alpha-AlF₃ (011̄2), 5-fold coordinated site, reaction Al* + 3 F* + 2 CH3SH(g) → Al vacancy + AlF(SCH3)2(g) + 2 HF(g) at a top Al atom (originally bonded to 5 F), 1.92 nm² cell by ωB97M-V//r²SCAN+rVV10 (remark: r2SCAN+rVV10 missed its lab check on which materials etch) -> overall energy of reaction per atom etched 6.98 eV
amorphous HfF4, reaction Hf* + 4 F* + 2 PMe3(g) → Hf vacancy + HfF4(PMe3)2(g) at a top Hf atom (originally bonded to 6 F), 1.39 nm² cell by HSE06-D3(BJ)//r²SCAN+rVV10 (remark: not checked against measurements; one site of one small amorphous model) -> overall energy of reaction per atom etched 0.99 eV
bulk HfF4 (C2/c), etch reaction HfF4(s) + 4 Hhfac(g) → Hf(hfac)4(g) + 4 HF(g) by ωB97M-V//r²SCAN+rVV10 (remark: only r2SCAN+rVV10 has a lab check's verdict) -> overall energy of reaction per atom etched 1.80 eV
LaF₃ (0001) surface, reaction La* + 3 F* + 2 Ga(NMe2)3(g) → La vacancy + LaF(NMe2)2(g) + 2 GaF(NMe2)2(g) at a top La atom (originally bonded to 9 F), 1.33 nm² cell by ωB97M-V//r²SCAN+rVV10 (remark: r2SCAN+rVV10 missed its lab check on which materials etch) -> overall energy of reaction per atom etched 8.19 eV
chlorine-terminated m-HfO₂(1̄11) with a Cl surface density of 9.2 nm⁻², reaction Hf* + 4 Cl* + 3 H(Me2amd)(g) → Hf vacancy + HfCl(Me2amd)3(g) + 3 HCl(g) (Me2amd = N,N'-dimethylacetamidinate) at a top Hf atom (originally bonded to 4 O and 3 Cl), 1.31 nm² cell by HSE06-D3(BJ)//r²SCAN+rVV10 (remark: r2SCAN+rVV10 missed its lab check on which materials etch; includes the strain of a crowded layer; may include a rearrangement of the surface) -> overall energy of reaction per atom etched 2.42 eV
amorphous Al₂O₃ with 7.2 F/nm², reaction Al* + 3 F* + 2 HCl(g) → Al vacancy + AlFCl2(g) + 2 HF(g) at a top Al atom (originally bonded to 2 O and 2 F), 1.11 nm² cell by RPBE//r²SCAN+rVV10 (remark: r2SCAN+rVV10 missed its lab check on which materials etch; one patch of a glass that a learned potential made; the surface is metastable, as it has a lower form) -> overall energy of reaction per atom etched 2.15 eV
amorphous ZrF₄ (a-ZrF₄), reaction Zr* + 4 F* + 3 SiCl4(g) → Zr vacancy + ZrFCl3(g) + 3 SiFCl3(g) at a top Zr atom (originally bonded to 6 F), 1.39 nm² cell by r²SCAN+rVV10 (remark: this method missed its lab check on which materials etch; one site of one small amorphous model) -> overall energy of reaction per atom etched 1.94 eV
SnF₄ (001) surface, reaction Sn* + 4 F* + 2 Hacac(g) → Sn vacancy + SnF2(acac)2(g) + 2 HF(g) at a top Sn atom (originally bonded to 6 F), 1.65 nm² cell by r²SCAN+rVV10 (remark: this method missed its lab check on which materials etch) -> overall energy of reaction per atom etched 3.51 eV
fluorinated wurtzite ZnO(10-10), with 11.9 F per nm², reaction Zn* + 2 F* + Sn(acac)2(g) → Zn vacancy + ZnF(acac)(g) + SnF(acac)(g) at a top Zn atom (originally bonded to 4 F and 1 O), 1.34 nm² cell by ωB97M-V//r²SCAN+rVV10 (remark: r2SCAN+rVV10 missed its lab check on which materials etch; the surface is metastable, as it has a lower form) -> overall energy of reaction per atom etched 1.94 eV
NiCl2(10-14), reaction Ni* + 2 Cl* + NMe3(g) → Ni vacancy + NiCl2(NMe3)(g) at a top Ni atom (originally bonded to 5 Cl), 1.44 nm² cell by r²SCAN+rVV10 (remark: not checked against measurements) -> overall energy of reaction per atom etched 1.94 eV